Computed values

| Crystal | Space group | System | Method | Remark | Result |
|---|---|---|---|---|---|
| am-InGaZnO4 | - | O atom (bonded to 2 In and 1 Ga; to 2 In and 2 Ga without the defect; 3.56 Å from the defect) at an O vacancy (charge +2; the missing O was bonded to 1 In, 2 Ga and 1 Zn; nearest metals In at 2.3 Å, Zn at 2.3 Å, Ga at 2.4 Å, Ga at 2.7 Å and Ga at 2.9 Å) | LAK on r2SCAN geometries | such values missed their lab check; a learned potential made the glass; includes a lasting rearrangement of the glass | ¹⁷O C_Q 3.72 MHz |
| isolated system of one neutral chromium atom and one neutral zirconium atom | - | most stable electronic state found | scalar-relativistic r2SCAN | - | HOMO eigenvalue at an interatomic distance of 0.25 Å -5.15 eV; HOMO eigenvalue at an interatomic distance of 0.3 Å -5.49 eV; HOMO eigenvalue at an interatomic distance of 0.35 Å -5.42 eV; HOMO eigenvalue at an interatomic distance of 0.4 Å -4.39 eV; HOMO eigenvalue at an interatomic distance of 0.45 Å -5.02 eV; HOMO eigenvalue at an interatomic distance of 0.5 Å -3.90 eV |
| CH3CO adsorbed on the Ir(111) surface precovered with 7.8 × 10^14 CO/cm² | - | A = 1.03 nm² | rev-vdW-DF2 | the layer rearranges into a higher form than its reference, and a lower one may exist | Bader charge on the adsorbate (net) -0.18 e; adsorption-induced work function change -0.37 eV; maximum harmonic vibrational wavenumber of the adsorbate 3076 cm^-1 |
| dimolybdenum nitride | I4_1/amd | gold diffusion via vacancies, Mo-site substitutional–vacancy pair, vacancy also on the Mo site | optB86b-vdW on r2SCAN geometries | not checked against measurements; the host's order may not be its lowest; the perfect host can distort, which makes this less sure; activation energies built on it missed their lab check | 3D migration barrier 3.16 eV; highest saddle-point energy for solute jumps, relative to the most stable solute–vacancy pair 2.46 eV |